CGe5Sn6 (P1); rMS-RPBEl; DOS near E_F (about ±0.4 eV): 0.184 states/eV per atom
MoTe2 (P-6m2), sheet, 1 layer; HSE; theoretical electronic band gap: 1.49 eV [experiment: MoTe2 (phase not stated): optical gap 1.1 eV (monolayer, direct gap)]
SrMg11Pt (P-1), neutral Sr-on-Mg antisite (next to 8 Mg and 2 Pt), 26-atom cell; LAK; DOS near E_F (about ±0.4 eV): 0.453 states/eV per atom
Zr3Ge3N8 (Imm2), neutral Ge vacancy (5-fold site), 28-atom cell, from the pure elements; HSE (remark: doubtful: it includes the strain energy of another functional's geometry); defect formation enthalpy ΔH_f: 3.00 eV
GaGe2V5 (I4/mcm); HSE (remark: doubtful: it includes the strain energy of another functional's geometry); formation energy from the elements: -0.42 eV per atom
CoIrSi2V2 (Pm), neutral vanadium-site vacancy (site 4 of 8), 48-atom cell, from the pure elements; DFT-LDA (remark: doubtful: it includes the strain energy of another functional's geometry); defect formation enthalpy ΔH_f: 3.28 eV
wolframite-type GaO4Ta (P2/c), (001) surface plane, 7.4 Å film; SCAN+rVV10 (remark: doubtful: it includes the strain energy of another functional's geometry); specific surface energy: 1.83 J m⁻²
Sb4Te3 (R-3m); optB88-vdW; theoretical E_gap (HOMO-LUMO): 0.000 eV
Os3Pu5 (C2/c), titanium substituting for plutonium (6-fold site), 1 in 20; GGA-PBEsol; DOS near E_F (about ±0.4 eV): 2.732 states/eV per atom; electron spin polarization in an energy window around E_F: 74.54 %; total spin magnetic moment of the cell: 91.27 Bohr magnetons; largest local magnetic moment (spin contribution): 4.571 Bohr magnetons
O4TaYb (P2/c), (010) surface plane, 16.0 Å film; OFR2 (remark: doubtful: it includes the strain energy of another functional's geometry); specific surface energy: 0.85 J m⁻²
LiNbIrAl (F-43m), (110) surface, 8.6 Å film; vdW-DF3-opt2 (remark: doubtful: it includes the strain energy of another functional's geometry); specific surface energy: 2.36 J m⁻²
S3Ti (P2_1/m), germanium substituting for sulfur (site 2 of 3), 1 in 24; SevenNet-l3i5 (machine-learned potential) (remark: doubtful: it includes the strain energy of another functional's geometry); ΔE_sub: 0.80 eV
Mg2Sc3Pd4 (P-3m1); r²SCAN; volume: 17.7 A^3/atom
Mg2Pd (I4/mcm), (100) surface, 12.6 Å film; HISS; vacuum work function: 3.34 eV
ZrSnS2Se2 (Cm), sheet, 1 layer; r2SCAN+D3(BJ); formation energy from the elements: -0.97 eV per atom
F6GeSr (Immm); mBEEF; theoretical electronic band gap: 6.98 eV